Simulation summary

When a neutral Ga vacancy (site 3 of 3) in Ga3AlN4 (space group R3m) (32-atom cell) is calculated with revTPSS, the net spin moment of the cell is 3 μB and the largest spin moment on one atom is 0.518 μB.
We ran DFT (PBEsol) on a vanadium-for-Ti substitution (site 1 of 4) in Ti<sub>4</sub>Pt<sub>4</sub>Ge<sub>3</sub>Si (space group R3m) (site fraction 1/12) and found that its net spin moment of the cell is 1 μB and its largest spin moment on one atom is 0.991 μB.
When a neutral Sn monovacancy in BaSn<sub>2</sub>O<sub>3</sub> (space group Pnna) (supercell of 24 atoms) is calculated with DFT (LDA) (remark: doubtful), the net spin moment of the cell is 0.321 μB and the largest spin moment on one atom is 0.068 μB.
We ran DFT (LDA) on a Nb-for-Sc substitution in scheelite-type ScVO<sub>4</sub> (space group I4<sub>1</sub>/a) (site fraction 1/8) and found that its net spin moment of the cell is 1.999 μB and its largest spin moment on one atom is 0.746 μB.